Calculated properties

one Rh atom inserted into an a-C:H network containing 36% hydrogen, 0 charge state, average over supercells; DFT (r2SCAN) (remark: the glass is a bond-switching model); Bader charge of Rh (at the start of migration) 0.32 e; net spin moment (at the start of migration) 1 μB; distance from Rh to its nearest atom (at the start of migration) 2.06 Å; strain energy of the glass (at the start of migration) -0.39 eV
(110) surface of tungsten, initially bare, with 7.1 fluorine atoms added per square nanometer, recoil ejection of WF from the surface, single trajectory, E_recoil = 11.99 eV, whole-group kick of WF (shared ligands counted) outward along the normal, 10 W-W + 1 W-F + 1 F-W anchoring bonds, W depth 1.55 Å below the highest atom, 0.85 nm² cell at 0 K; r²SCAN molecular dynamics; magnetic moment within the WF's atomic spheres (at 180.44 fs) 3.71 μB; magnetic moment within the WF's atomic spheres (at 249.09 fs) 3.86 μB
Zn-substituted rocksalt CaO (1 Zn_Ca per 16-f.u. cell), vanishing stress tensor; r²SCAN+rVV10 (remark: not checked against measurements); energy relative to 0.937 rock-salt CaO + 0.063 wurtzite ZnO 43.9 meV per formula unit
Ni solute at the (21-31) twin boundary in hexagonal close-packed Ru, Γ = 1/0.93 atoms/nm²; RPBE (remark: the same calculation in r2SCAN missed its lab check); segregation energy from a substitutional site in bulk Ru (negative if bound) (most stable site) -0.52 eV
reaction HCOOH* → HCO* + OH* on Ir(111) precovered with 1.9 hfac per nm², 1.61 nm² cell, hfac: hexafluoroacetylacetonate; RPBE//rev-vdW-DF2 (remark: not checked against measurements; the layer rearranges into a higher form than its reference, and a lower one may exist); reaction energy (each species adsorbed separately) 0.67 eV
the gas-phase oxidative addition Ir(C2H4)Cp + CH4 → IrH(C2H4)(CH3)Cp; ωB97X-D3(BJ); C-H distance (broken bond, in the product) 2.29 Å; C-H Mayer bond order (broken bond, in the product) 0.04; Ir-C distance (new bond in the product) 2.09 Å; Ir-C Mayer bond order (new bond in the product) 0.92; Ir-H distance (new bond in the product) 1.57 Å; Ir-H Mayer bond order (new bond in the product) 0.85
carbon on the oxygen site near the interface of a-SiO2 on a-InGaZnO4, depth in a-InGaZnO4 = 1.7 Å, relative to interface 1; DFT (r2SCAN) (remark: one site in one model; one charge is only metastable; includes a wider rearrangement of the stack; the same calculation in HSE06 missed its lab check); transition level above valence band of amorphous InGaZnO4 (+1/0) 2.52 eV
one magnesium atom on an unsupported GaSe monolayer with one selenium vacancy on the upper side; HSE06+rVV10 on r²SCAN+rVV10 geometries (remark: the same calculation in r2SCAN+rVV10 missed its lab check; may not be converged; a lower state that displaces an atom of the sheet isn't counted); binding energy (at its deepest site, against the free atom, positive if bound) 0.86 eV; energy relative to an adatom on the pristine sheet (at its deepest site) -0.66 eV
reaction Pt(CH3)2(CO)2* → Pt(CH3)2(CO)* + CO* on Si-terminated PtSi(011) (axes b < a < c) precovered with 3.8 CH3 per nm², lateral cell area: 1.58 nm²; RPBE//rev-vdW-DF2 (remark: the reactant is unbound in this method, so this means little); activation barrier from the adsorbed reactant 0.11 eV
In4 cluster on Pt(111), lowest-lying isomer found, unreacted with the support; r²SCAN+rVV10 (remark: this method missed its lab check; the program warned about an electronic state); binding energy per atom against isolated adatoms (positive if bound) -0.10 eV; energy to detach one atom as an isolated adatom -0.18 eV; binding energy per atom against free atoms (positive if bound) 4.07 eV; energy to split into adsorbed clusters of 2 and 2 atoms -0.20 eV
gaseous Se(NEtMe)(OH), name: (ethylmethylamido)(hydroxo)selenium; G0W0@ωB97X-D3(BJ)//ωB97X-D3(BJ); binding energy of occupied level 13 (counted from the highest, with levels of like energy grouped) 16.9 eV; binding energy of occupied level 14 (counted from the highest, with levels of like energy grouped) 19.2 eV
Si, vanadium interstitial defect paired with a substitutional gold dopant, charge 0, spin 1, about C3v symmetry, nucleus: Si with 4 Si at 2.36 to 2.42 Å and 1 V at 2.74 Å, 2.74 Å from the atom with the most spin, mean of 3 alike; hybrid DFT (HSE06); net spin on the atom (in its Voronoi cell) 0.064 electrons; net p spin on the atom (in its PAW sphere) 0.016 electrons; net d spin on the atom (in its PAW sphere) 0.002 electrons
SiH3N(CH3)2* → SiH2N(CH3)2* + H* on the Si-terminated CoSi2(111) surface with 3.6 N(CH3)2/nm² preadsorbed, lateral cell area: 1.12 nm²; RPBE//rev-vdW-DF2; energy of the transition state relative to the gas-phase reactant 1.55 eV
WC in P-6m2, WC-type structure, in tension along [10-11], other stresses relaxed; DFT (r2SCAN); Young's modulus (at small strain) 682 GPa
rutile TiO2 in P4_2/mnm, substitutional cobalt impurity at the titanium site (Co_{Ti}), total spin moment of 1 μB in the 0 charge state and 2 μB in the -1 charge state, with a metastable structure in the -1 charge state; hybrid DFT (HSE06) (remark: the same atoms are lower as another defect; a lower electronic state was found; depends on the cell's size; from an extrapolated curve; such barriers missed their lab check, and real ones can be far lower); classical capture barrier from the configuration-coordinate curves (electron capture at charge 0) 0.68 eV
h-BN in P6_3/mmc, hydrogen interstitial defect paired with a nitrogen-on-boron antisite defect (H_{i}–N_{B}), at the measured lattice, charge 0, spin 1/2, about Cs symmetry, nucleus: B with 3 N at 1.42 to 1.46 Å, 2.92 Å from the atom with the most spin, mean of 2 alike; PBEsol on HSE06 geometries; isotropic ¹¹B hyperfine coupling a -0.14 MHz; axial ¹¹B hyperfine coupling b (A∥ = a + 2b) 0.77 MHz; quadrupole coupling eQVzz/h of ¹¹B 3.47 MHz; net spin on the atom (in its Voronoi cell) 0.008 electrons